## Ga7P5Sb2 (space group R3m)
HISS results
calculated band gap: 0.9 eV

## AgCu2Al (space group Ama2)
HSE06 results
remark: doubtful: it includes the strain energy of another functional's geometry
energy of formation: -0.1 eV per atom

## YSc2Ga2N5 (space group R-3m)
GW (G₀W₀@r2SCAN) results
calculated smallest direct gap: 2.578 eV

## InB3Sb4 (space group P-4m2)
MACE-MPA-0 (machine-learned potential) results
remark: doubtful: it relaxed to a cell whose proportions differ from the given one's by over 8%
elastic constant C44: 19.47 GPa
Poisson's ratio (Hill average): 0.369
Vickers hardness (empirical estimate): 3.568 GPa
longitudinal speed of sound in a polycrystal: 4.347 km/s
transverse speed of sound in a polycrystal: 1.982 km/s
elastic Debye temperature: 237.8 K